- elementary step Co(CH2CHCH2)(CO)3* → Co(CH2CHCH)(CO)3* + H* on CoSi(100) (Co/Si termination, CH3 precoverage 5.1 nm⁻²), surface cell area 1.56 nm²: rev-vdW-DF2 C-H bond length in the transition state (breaking bond) 1.47 Å, ν‡ (magnitude of the imaginary frequency, fixed slab) 503 cm^-1, net Bader charge of the adsorbate at the transition state -0.73 e, E_ZPE(TS) − E_ZPE(IS) -0.11 eV
- amorphous In-Ga-Zn oxide (In:Ga:Zn = 1:2:1), O atom (bonded to 1 In, 2 Ga and 1 Zn; 3.29 Å from the defect) at an O vacancy holding one H (charge +1; as H on metal; the missing O was bonded to 2 In, 1 Ga and 1 Zn; nearest metals Zn at 2.0 Å, In at 2.2 Å, In at 2.3 Å, Ga at 2.5 Å and In at 3.3 Å): LAK on r2SCAN geometries (remark: such values missed their lab check; a learned potential made the glass) nuclear quadrupole coupling constant C_Q of ¹⁷O -2.18 MHz
- monoclinic As2Se3 in P21/c, strontium replacing arsenic (Sr_As), Wyckoff site 4e with 3 Se neighbors at an average distance of 2.42 Å, chemical potentials set to those of the pure elements: rev-vdW-DF2 with HSE06 band edges (remark: not checked against measurements) midgap formation energy -2.90 eV, most stable charge state with the Fermi level at midgap -1 e
- amorphous In-Zn oxide (In:Zn = 1:1), Zn atom (neighbours O at 1.85, 1.86, 2.13 and 2.15 Å; nearest metal Zn at 2.77 Å; 2.11 Å from the defect) at an O vacancy (charge +2; the missing O was bonded to 1 In and 2 Zn; nearest metals Zn at 2.0 Å, Zn at 2.1 Å, In at 2.2 Å, Zn at 3.4 Å and Zn at 3.6 Å): LAK on r2SCAN geometries (remark: such values missed their lab check; a learned potential made the glass) ⁶⁷Zn NQCC (C_Q) -39.1 MHz, asymmetry parameter η of the electric field gradient tensor 0.22
- Ge(100)(2×1) with 0.5 ML OH and 0.5 ML H paired on each dimer, with OH confined to one side of the row, N atom (in C11H24HfN3; bonded to H, 2 C and Hf; donating an H bond to O) of reacted HfCp(NMe2)3 (turned into C11H24HfN3 (with H from the slab, on O)), adsorbed at an areal density of 0.78/nm²: HSE06 ΔSCF on r2SCAN+rVV10 geometries (remark: its lab check passed, but had no case like this; other products may be lower) N 1s binding energy (referenced to the vacuum level of the adsorbate-free surface, calibrated to one measured line) 404.33 eV
- reaction cyclo[C(CH2)CCHCHCH]* → cyclo[C(CH)CCHCHCH]* + H* on Si-terminated PtSi(011) (axes b < a < c) precovered with 15.8 Si per nm², surface cell area 1.58 nm²: r2SCAN+rVV10//rev-vdW-DF2 (remark: not checked against measurements; the surface itself rearranges; the layer rearranges into a lower form than its reference; an adsorbed state may be short-lived; the search may have missed a lower arrangement of the layer) reaction energy relative to isolated adsorbed species, without coadsorbate interactions 0.46 eV
- m-HfO2, hydrogen–calcium complex (H_i–Ca_Hf), charge 0, spin 1/2, about C1 symmetry, nucleus: O with 2 Hf at 2.07 to 2.12 Å, 1 O at 2.31 Å and 1 Ca at 2.48 Å, with the most spin: r2SCAN on HSE06 geometries (remark: this charge is never the stable one; in a test radical the isotropic part was over 25% off the all-electron value) a_iso(¹⁷O) -83.9 MHz, A_dip(¹⁷O) (A∥ = A_iso + 2A_dip) -89.4 MHz
- InSb-I, platinum replacing indium (Pt_In), using elemental reference phases for the atomic chemical potentials: HSE06 (remark: an unsure finite-size correction; a hybrid suits this metal reservoir poorly; not checked against measurements) formation energy in the +1 charge state with the Fermi level at the valence band maximum 1.05 eV